With r²SCAN, we obtain for MgHo2Te4 in Fd-3m, no. 227 a mean atomic volume of 34.7 Å^3/atom. With r²SCAN, we obtain for IrTaB in Pnma, no. 62 a net spin moment of 0.00 μB/atom.